Task: estimate the r²SCAN molecular dynamics result for one impact of a neutral 35 eV Ar atom on Si(100)-2×1 fully covered by Cl-Si-Si-Cl dimers (incident along the normal, aimed at a point 0.1 Å from the highest atom, which is Cl, on a line that passes 0.10 Å from Cl 1.9 Å above the top and 0.67 Å from Si at the top, slab at 0 K, depths below the host's highest atom, negative above it) (remark: one trajectory, not a mean).
Answer: kinetic energy (KE) of the bombarding particle after 1 fs 35.01 eV, kinetic energy (KE) of the bombarding particle after 6 fs 34.94 eV, kinetic energy (KE) of the bombarding particle after 11 fs 33.93 eV, kinetic energy (KE) of the bombarding particle after 16.2 fs 27.07 eV, kinetic energy (KE) of the bombarding particle after 21.4 fs 9.45 eV and kinetic energy (KE) of the bombarding particle after 26 fs 0.90 eV

Task: estimate the r²SCAN molecular dynamics result for one impact of a neutral 14.3 eV Xe atom on pristine Pt(111) (45° off normal, 0 K slab, initial line of flight 1.72 and 1.99 Å from two Pt atoms of the top layer, depth z positive into the slab from the outermost host atom) (remark: one trajectory, not a mean).
Answer: kinetic energy (KE) of the bombarding particle after 80.5 fs 9.87 eV, kinetic energy (KE) of the bombarding particle after 90.9 fs 9.28 eV, kinetic energy (KE) of the bombarding particle after 127.8 fs 7.88 eV, kinetic energy (KE) of the bombarding particle after 164.5 fs 8.96 eV, kinetic energy (KE) of the bombarding particle after 218 fs 9.06 eV and kinetic energy (KE) of the bombarding particle after 253.7 fs 9.00 eV